Calculated properties

| Formula | Space group | Case | Theory | Remark | Phonon thermal conductivity k_ph at 300 K for a Casimir length of 20 nm [W/(m·K)] | Phonon thermal conductivity k_ph at 300 K for a Casimir length of 100 nm [W/(m·K)] | Phonon thermal conductivity k_ph at 300 K for a Casimir length of 1000 nm [W/(m·K)] |
|---|---|---|---|---|---|---|---|
| 4H-carborundum | P6_3mc, No. 186 | Ni atom occupying a Si lattice site, 4H polytype, hexagonal (h) Si site, charge -2, 2 unpaired electrons, no free-carrier scattering, 1e20 defects/cm³, averaged over directions | HSE06 (partly with r2SCAN force constants) + T-matrix and Boltzmann transport | the same calculation in r2SCAN missed its lab check on dopants that give free carriers; the defect's scattering is probably a little low; leaves out scattering by the defect's spin or reorientation; from a small supercell, whose images affect the defect strongly | 24.7 | 50.2 | 83.9 |